Calculated properties

We ran PBEsol ΔSCF on r2SCAN+rVV10 geometries on a C atom (in a molecule with no bond to the surface; bonded to 3 H and Si; C-Si 1.90 Å) of intact adsorbed SiMe4 on clean amorphous InGaZnO4 surface (coverage 0.86 per nm²) (remark: its lab check passed, but had no case like this; one small patch, and a learned potential made the glass) and found that its C 1s core-level binding energy (CLBE, from the surface's pre-adsorption vacuum level, aligned to one measured peak) is 290.18 eV.
When a Mg dopant on a B site in hexagonal BN (at the measured lattice, charge +1, spin 1, about C3v symmetry, nucleus: B with 3 N at 1.43 to 1.45 Å, 1.43 Å from the atom with the most spin, mean of 6 alike) is calculated with PBEsol on HSE06 geometries, the ¹¹B Fermi contact term A_iso is -3.92 MHz, the ¹¹B anisotropic hyperfine constant b (A∥ = a + 2b) is 1.98 MHz, the e²qQ/h for ¹¹B is 3.43 MHz and the net unpaired spin inside the atomic Voronoi polyhedron is 0.010 electrons.
When the reaction Mg* + 2 F* + 2 H(Me2amd)(g) → Mg vacancy + Mg(Me2amd)2(g) + 2 HF(g) (Me2amd = N,N'-dimethylacetamidinate) at a top Mg atom (originally bonded to 5 F) on MgF2(110) (1.58 nm² cell) is calculated with r2SCAN+rVV10 (remark: this method missed its lab check on which materials etch), the total reaction energy per atom removed is 6.37 eV.
We ran r2SCAN on an O atom (bonded to 1 In and 2 Ga; to 1 In, 2 Ga and 1 Zn without the defect; 3.91 Å from the defect) at an O vacancy (charge +2; the missing O was bonded to 2 Ga and 1 Zn; nearest metals Ga at 2.0 Å, Ga at 2.3 Å, Ga at 2.6 Å, Zn at 2.7 Å and In at 3.4 Å) in amorphous In-Ga-Zn oxide (In:Ga:Zn = 1:4:1) (remark: such values missed their lab check; a learned potential made the glass; includes a lasting rearrangement of the glass) and found that its C_Q (e²qQ/h) of ¹⁷O is 4.28 MHz and its η_Q is 0.46.
We ran HISS on a vacancy of S in zinc-blende ZnS in F-43m (net spin 0 μB at charge +2 and 1 μB at charge +1) (remark: one charge is never the lowest (negative U); such values missed their lab check) and found that its Franck–Condon relaxation energy in charge state +2 after a vertical transition from charge state +1 is 1.09 eV, its S_HR in charge state +2, from the geometry of charge state +1 is 80, its 1D effective phonon energy ħΩ, charge +2, +2/+1 CCD is 13 meV, its Franck–Condon relaxation energy in charge state +1 after a vertical transition from charge state +2 is 0.92 eV, its S_HR in charge state +1, from the geometry of charge state +2 is 66 and its 1D effective phonon energy ħΩ, charge +1, +2/+1 CCD is 13 meV.
When a freestanding ZnO thin film with (10-10) orientation and 6 cation layers derived from the wurtzite structure (P63mc) (2×1 cell, bare, doped with 2 N for O and 1 O vacancy per 34 Å² cell, dopants in the second cation layer) is calculated with r2SCAN+rVV10 (remark: this method missed its lab check; unsure, as the film's gap is nearly or fully closed in r2SCAN+rVV10 with the dopants in the middle), the segregation energy E_seg relative to the slab center (negative = favorable) is -0.235 eV per N.
We ran LAK on r2SCAN geometries on an O atom (bonded to 2 In and 1 Ga at 1.85 to 2.20 Å) in amorphous oxide with a metal composition of In:Ga:Zn = 3:2:1 (defect-free, quenched sample 7) (remark: such values missed their lab check; a learned potential made the glass) and found that its C_Q (e²qQ/h) of ¹⁷O is -3.57 MHz.
We ran PBEsol on the band of the Hf-O stretch of O bonded to Hf and Mo (mixed with the antisymmetric Hf-N stretch of NH bonded to two Hf and Mo; the higher in wavenumber of 2 such; one mode per cell) at the reacting site after the step N-H* + MoO2Cl2 → N-MoO2Cl* + HCl on amine-functionalized monoclinic HfO2(001) (3.8 bridging NH2 per nm², 3.8 bridging OH per nm²) (1.1 nm² cell) (remark: such values missed their lab check in r2SCAN+rVV10; the product may have lower forms; less sure, as it couples to atoms that were held) and found that its band position (harmonic approximation) is 445 cm-1.
We ran r2SCAN on a Si vacancy near the interface of SiO2 on 4H-SiC(11-20) (5.3 Å into the 4H-SiC from interface 1, at a site bonded to 4 C) (remark: one site in one model; the defect moves or rebonds away from this site; the same calculation in HSE06 missed its lab check) and found that its effective correlation energy U_eff at charge state +1 is 0.73 eV, its effective correlation energy U_eff at charge state 0 is -0.50 eV and its effective correlation energy U_eff at charge state -1 is 0.88 eV.
When a Zn atom (bonded to 4 O; 2.80 Å from the defect) at interstitial H (charge -1; as a hydroxyl; nearest metals Ga at 2.4 Å, Ga at 2.5 Å, Zn at 2.8 Å, Ga at 2.8 Å and Zn at 3.3 Å) in amorphous oxide of Ga and Zn in the atomic ratio 1:2 is calculated with r2SCAN (remark: not checked against measurements; a learned potential made the glass; it may ionize in a larger cell; metals trap two of the electrons, and in HSE06 such forms are almost never as stable as charge +1; includes a lasting rearrangement of the glass; without the cell's charged background, about 0.2 eV higher per unit of positive charge; with the core hole its sign may differ), the initial-state Zn 1s core-level binding energy shift relative to the Zn average in the defect-free film is -0.17 eV and the change in the atom's initial-state Zn 1s binding energy on introducing the defect is -0.10 eV.
When an ordered monolayer of the sulfonic acid C12H26O3S (R-SO3H → RSO3* + H*, R = dodecyl, H* on a surface anion) on bare rutile GeO2(110) (3.74 molecules per nm², 2 per cell) is calculated with r2SCAN+rVV10 on rev-vdW-DF2 geometries (remark: not checked against measurements; sensitive to the slab's thickness), the grafting energy per molecule from the vapour onto the ungrafted surface (favourable when negative) is -3.28 eV.
We ran r2SCAN+rVV10 on the band of the torsion of OH bonded to Si (one mode per cell) at the reacting site before the step O-HfI3* + H2S → O-HfI2(SH)* + HI (earlier: HfI4 binds at O-H and loses I as HI) on hydroxylated α-cristobalite SiO2(101) (single silanols, 4.9 OH/nm²) (1.6 nm² cell) (remark: such values missed their lab check in r2SCAN+rVV10) and found that its band position (harmonic approximation) is 458 cm-1 and its harmonic wavenumber after deuteration (H → D) is 328 cm-1.
We ran r2SCAN+rVV10 on rev-vdW-DF2 geometries on an ordered monolayer of the alcohol C12H26O (R-OH → RO* + H*, R = dodecyl, H* on a surface anion) on pristine α-Al2O3(1-102) (2.74 molecules per nm², 2 per cell) (remark: not checked against measurements) and found that its grafting energy per molecule from the vapour onto the ungrafted surface (favourable when negative) is -2.72 eV.
We ran BEEF-vdW on rev-vdW-DF2 geometries on an ordered monolayer of the thiol C12H10S (R-SH → RS* + ½ H2, R = biphenyl-4-yl) on pristine RuAl(110) (3.19 molecules per nm², 2 per cell) (remark: not checked against measurements; r2SCAN+rVV10's magnetism here may be an artefact) and found that its bare-substrate work function is 4.91 eV.
When CH2CHCHCH2(a) → CH2CHCCH2(a) + H(a) on the Rh(211) surface with a preadsorbed oxygen density of 5.6 atoms/nm² (1.07 nm² cell) is calculated with harmonic transition-state theory on r2SCAN+rVV10//rev-vdW-DF2 (remark: the same calculation in rev-vdW-DF2 missed its lab check on clean surfaces' barriers; the layer rearranges into a higher form than its reference, and a lower one may exist; the search may have missed a lower arrangement of the layer; the slab's lower magnetic state isn't used), the log₁₀ of the forward rate constant k_f (s⁻¹) at 200 °C is 2.2, the log₁₀ of the forward rate constant k_f (s⁻¹) at 300 °C is 4.0, the log₁₀ of the forward rate constant k_f (s⁻¹) at 400 °C is 5.3 and the log10 k_b (s⁻¹ per site, unit coverages) at 300 °C is 7.8.
When an O atom (bonded to 3 Ga; 2.82 Å from the defect) at an O vacancy with one H 3.9 Å away (charge -1; as H on metal; the missing O was bonded to 2 Ga and 2 Zn; the metals nearest to the vacant site are Ga at 1.4 Å, Ga at 1.7 Å, Ga at 2.1 Å, Ga at 3.0 Å and Ga at 3.6 Å) in amorphous oxide of Ga and Zn in the atomic ratio 5:1 is calculated with r2SCAN (remark: such values missed their lab check; a learned potential made the glass; metals trap two of the electrons), the C_Q (e²qQ/h) of ¹⁷O is 6.42 MHz and the η_Q is 0.76.
We ran ωB97M-V/SMD//B3LYP-D4 on the aqueous cleavage of the Ge-O bond of Ge(OH)F2-OSiH3 (a cluster model of SiGe's oxide) by F⁻ (3 further explicit waters, etchant at 1 mol/L, associative path) (remark: this method missed its lab check) and found that its Δ‡G at 25 °C (greatest increase from the reactants or any preceding local minimum) is 31.5 kJ mol⁻¹ and its log10 of the reaction rate per bond in 1/s from the Eyring equation at 25 °C with 1 M etchant is 7.3.
We ran rev-vdW-DF2 on r2SCAN+rVV10 geometries on one H2O molecule in non-crystalline ZrSiO4 (at one cell's bottleneck, in a ring of 4 Zr, 3 Si and 7 O atoms, centred 1.6 Å from the nearest atom of the undisturbed glass, closest contact H to O 1.71 Å) (remark: not checked against measurements; a learned potential made the glass; for the intact gas, which may also react with the glass) and found that its E_TS − E_gas for permeation (TS: highest point of the easiest path through the glass, gas: free-gas reference state) is 0.63 eV and its energy barrier for diffusion along the easiest path through the glass (highest point minus lowest-energy site) is 1.76 eV.
We ran ωB97M-V/SMD//B3LYP-D4 on HF-mediated Si–O bond hydrolysis in Si(OSiH3)3–OH (SiO2 cluster model) in water (3 further explicit waters, etchant at 1 mol/L, associative path) (remark: this method missed its lab check) and found that its gas-phase electronic energy component of the Gibbs free energy of activation at 25 °C is 36.8 kJ mol⁻¹, its implicit solvation contribution to the free energy barrier at 25 °C is -18.3 kJ mol⁻¹, its ZPE contribution to ΔG‡ at 25 °C is 1.5 kJ mol⁻¹, its thermal correction to ΔH‡ at 25 °C (ZPE not included) is -5.0 kJ mol⁻¹ and its entropic contribution (−TΔS‡) to the Gibbs free energy of activation at 25 °C is 69.0 kJ mol⁻¹.
We ran ωB97M-V/C-PCM//B3LYP-D4 on the aqueous cleavage of the Si-O bond of Si(OH)3-OGa(OH)2(H2O) (a cluster model of a silicate of Ga) by HF (3 further explicit waters, etchant at 1 mol/L, associative path) (remark: this method missed its lab check; includes the metal's uptake of water; the metal may hold too few waters; forms with a further bridge, which can be much lower, were left out) and found that its Gibbs energy ΔG of the post-reactive complex relative to the reactants at infinite separation (25 °C) is -14.7 kJ mol⁻¹.
When GaSb in F-43m (in tension along [110], other stresses relaxed) is calculated with r2SCAN, the volume change at 1% tensile strain is 0.5 %, the volume change at 2.5% tensile strain is 1.4 %, the volume change at 5% tensile strain is 2.7 %, the volume change at 7.5% tensile strain is 3.8 %, the volume change at 10% tensile strain is 5.0 % and the volume change at 12.5% tensile strain is 6.0 %.
We ran rev-vdW-DF2//r2SCAN+rVV10 on the ligand transfer F* + Zn(C2H5)2 → C2H5* + ZnF(C2H5), which hands C2H5 to a top Al atom (originally bonded to 5 F) on non-crystalline AlF3 (1.39 nm² cell) (remark: r2SCAN+rVV10 missed its lab check on barriers; a lower path may exist; a more strongly bound state lies off this path; one site of one small amorphous model; the barrier may be largely the molecule's release from another site; the saddle may be that of another motion) and found that its overall barrier including desorption (largest rise from any state to a later one) is 1.32 eV.
We ran PBEsol (partly with r2SCAN force constants) + T-matrix and Boltzmann transport on a La dopant on an In site in hexagonal InN (neutral, 1e20 defects/cm³) (remark: the same calculation in r2SCAN missed its lab check; the host's gap nearly or wholly closes in this functional) and found that its κ_L (⊥ c, 300 K) is 64.4 W m-1 K-1 and its κ_L ∥ c at 300 K is 65.3 W m-1 K-1.
When a Br dopant on a P site in InAl3P4 in P-43m (an ordered alloy) is calculated with r2SCAN with HSE06 band edges (remark: the host's gap may be too narrow), the charge-state transition level (2+/0) referenced to the VBM is 1.98 eV and the charge-state transition level (2+/0) under the CBM is 0.43 eV.